Computed values

When Er₂Rh₁₂Ge₇ (erbium rhodium germanide) (P-6) is calculated with DFT-r2SCAN (remark: 4f moments left out), the magnetization M is 0.0 μB/atom.

When LiGeTe₂ (P-1) is calculated with DFT-r2SCAN, the magnetization M is 0.0 μB/atom.

When Pd₃P (palladium phosphide) (I-4) is calculated with DFT-r2SCAN, the magnetization M is 0.0 μB/atom.

We ran DFT-r2SCAN on V₃B₄ (vanadium boride) (Immm) and found that its magnetization M is 0.0 μB/atom.

We ran DFT-r2SCAN on the Nd-Pd-Sn compound NdPd₂Sn₂ (P4/nmm) (remark: 4f moments left out) and found that its magnetization M is 0.0 μB/atom.

We ran r2SCAN+rVV10 on Sc2TlP (R-3m) and found that its magnetization M is 0.0 μB/atom.

We ran DFT-r2SCAN on Mg2Pd5Al (Pbam) and found that its magnetization M is 0.0 μB/atom.

We ran rev-vdW-DF2 on the Sr-Ir compound Sr₃Ir (Pnma) and found that its magnetization M is 0.0 μB/atom.

When Ni₄Sb₃Te₅ (R3) is calculated with r2SCAN+rVV10, the magnetization M is 0.0 μB/atom.

We ran DFT-r2SCAN on CsIr₂P₂ (cesium iridium phosphide) (I4/mmm) and found that its magnetization M is 0.0 μB/atom.

We ran DFT-HSE06 on neodymium oxytelluride (I4/mmm) (remark: 4f moments left out) and found that its magnetization M is 0.0 μB/atom.

We ran DFT-r2SCAN on Mg2ZrIn4 (I4/mmm) and found that its magnetization M is 0.0 μB/atom.

We ran DFT-r2SCAN on the Pd-Nb-Al compound Pd₂NbAl (Fm-3m) and found that its magnetization M is 0.0 μB/atom.

We ran DFT-PBEsol on NiPd₂Te₂ (nickel palladium telluride) (Ibam) and found that its magnetization M is 0.0 μB/atom.

We ran DFT-r2SCAN on Tm3Pd4Ge4 (Immm) (remark: 4f moments left out) and found that its magnetization M is 0.0 μB/atom.

When TlNbS₂ (thallium niobium sulfide) (P-6m2) is calculated with DFT-r2SCAN, the magnetization M is 0.0 μB/atom.